Within r2SCAN+rVV10, EuO (space group #194) is found to have a density of 8.66 g/cm³, an energy above competing phases of 197 meV/atom, a cohesive energy of 5.54 eV/atom and a states at Fermi level of 0.35 per eV per atom. As measured, EuO (Fm-3m) has a density of 8.21 g/cm³. BaTiO3 (space group P21/c) was studied in HSE06, where its calculated band gap equals 3.6 eV. Experiment gives BaTiO3 (tetragonal, P4mm) a band gap of 3.3 eV.